1. NbV3Ga2 (C2/m): r2SCAN Re(ε) at 633 nm 5.2, imaginary permittivity ε″ at 633 nm 25
2. MgMnF6 (R-3): r²SCAN + SOC magneto-crystalline anisotropy energy density K_MCA -0.027 MJ/m³, magnetic anisotropy energy (MAE) -0.016 meV per magnetic atom, spin part of the magnetisation 0.37 T
3. TiSnCl6 (C2/m): r²SCAN+rVV10 in-plane electron effective mass 0.88 m_0, electron effective mass for density of states calculations 3.6 m_0, effective density of states in the conduction band at 300 K 1.7e+20 per cm³, CB1–CB2 separation 0.13 eV, hole effective mass mp* 0.41 m_0, in-plane effective mass of holes 0.27 m_0
4. Mn3CoSi (P2_13): r2SCAN PDOS(EF) of manganese 3d orbitals per eV per atom of Mn 0.48, PDOS(EF) of cobalt 3d orbitals per eV per atom of Co 0.52, PDOS(EF) of silicon 3p orbitals per eV per atom of Si 0.16
5. Sc3Zn2Sn (Cmmm): r2SCAN elastic stiffness constant C11 156 GPa, elastic stiffness constant C12 11.5 GPa, elastic stiffness constant C13 79.7 GPa, elastic stiffness constant C22 155 GPa, elastic stiffness constant C23 61.4 GPa, elastic stiffness constant C33 91.5 GPa
6. SrZr3O4F6 (Fm-3m): r²SCAN shifted to the HSE06 gap photon energy hν at the 10 per micron onset of direct absorption 7.09 eV, direct absorption coefficient at 589 nm 0.00 per μm, maximum theoretical PV efficiency for a 0.5-micrometer-thick absorber (direct absorption only) 0.0 %
7. KAgYCl6 (C2): HSE06 theoretical Eg^dir 1.73 eV
8. BaAu2Ga5 (Immm): r2SCAN atomic volume 21 Å3/atom